Simulation summary

Si3(BO3)4 (I-43d) | HSE06 | theoretical E_gap 7.89 eV
Os2IrB6 (No. 63) | HSE06 | theoretical E_gap 0.00 eV
TaVIr2Ge2 (No. 122) | r2SCAN | theoretical E_gap 0.73 eV
HoCoNi2B2 (Cmmm) | r2SCAN (remark: 4f levels left out) | theoretical E_gap 0.00 eV
MgTi(BO3)2 (R-3) | HSE06 | theoretical E_gap 4.69 eV
La2Cu2O5 (No. 55) | r2SCAN+U | theoretical E_gap 1.41 eV
K2AuAl3Te6 (No. 15) | r2SCANh | theoretical E_gap 2.60 eV
CsGa11Sb12 (C2) | HSE06 | theoretical E_gap 1.00 eV
SrCaScInTe4 (No. 10) | HSE06 | theoretical E_gap 1.12 eV
GePS (No. 62) | HSE06 | theoretical E_gap 1.60 eV
Fe(OH)F (R3m) | HSE06 | theoretical E_gap 3.46 eV
Ca3SnTe4 (No. 123) | r2SCAN+rVV10 | theoretical E_gap 0.80 eV
ZnIn2Mo3N6 (R3m) | r2SCAN+rVV10 | theoretical E_gap 0.00 eV
Be2B3C2N7 (No. 1) | rev-vdW-DF2 | theoretical E_gap 4.28 eV
GaHf2TaO8 (No. 121) | HSE06 | theoretical E_gap 5.25 eV
SrHfO3 (P4mm) | PBE0 | theoretical E_gap 6.12 eV [experimental value: SrHfO3 (cubic perovskite, Pm-3m): band gap = 6.1 eV]
Al2GeTe (No. 122) | HSE06 | theoretical E_gap 1.62 eV
Cs2CdGeTe4 (No. 29) | HSE06 | theoretical E_gap 1.78 eV
Cs2CdSnTe4 (No. 15) | r2SCAN+rVV10 | theoretical E_gap 0.92 eV
Zn2InPN4 (No. 31) | HSE06 | theoretical E_gap 2.81 eV
Zn2InPS2 (No. 44) | HSE06 | theoretical E_gap 2.27 eV
BaSrLa4Be2O10 (No. 4) | HSE06 | theoretical E_gap 5.29 eV
NaGeN (No. 186) | r2SCAN | theoretical E_gap 1.96 eV
CdGe6Te7 (No. 160) | HSE06 | theoretical E_gap 1.00 eV
BiB2S4 (P4/nnc) | DD-r2SCANH with spin-orbit coupling | theoretical E_gap 2.25 eV
PbAl9P9Te2S36 (No. 1) | HSE06 | theoretical E_gap 1.80 eV
Ni2O3 (No. 167) | r2SCAN+U | theoretical E_gap 0.00 eV
Sr3Ta6Si4O26 (No. 189) | r2SCANh | theoretical E_gap 4.57 eV
NaScTi7O16 (Pmm2) | B3LYP | theoretical E_gap 4.80 eV
ThSiC2 (No. 122) | HSE06 | theoretical E_gap 0.89 eV
Be9O6N2 (P63/mmc) | DD-RSH-CAM | theoretical E_gap 7.66 eV
Na2Ca(O2)2 (No. 71) | HSE06 | theoretical E_gap 3.85 eV